First-principles data

DFT-r2SCAN run on LiScNiPb (F-43m) finished: calculated least direct gap with spin-orbit coupling = 0.91 eV
r²SCAN+rVV10 run on TlInSn2Br6 (R3) finished: calculated least direct gap with spin-orbit coupling = 2.86 eV
DFT-r2SCAN run on AcBeBrF4 (C2/m) finished: calculated least direct gap with spin-orbit coupling = 4.64 eV
DFT-r2SCAN run on Na6HfO5 (I4mm) finished: calculated least direct gap with spin-orbit coupling = 3.13 eV
DFT-r2SCAN run on YBi2InO6 (P21/c) finished: calculated least direct gap with spin-orbit coupling = 2.99 eV
r²SCAN+rVV10 run on Rb2AuHCl6 (I4/mmm) finished: calculated least direct gap with spin-orbit coupling = 1.81 eV
DFT-r2SCAN run on KTh2(PO4)3 (C2/c) finished: calculated least direct gap with spin-orbit coupling = 5.35 eV
DFT-r2SCAN run on Ag2BiSbSe4 (Imma) finished: calculated least direct gap with spin-orbit coupling = 1.03 eV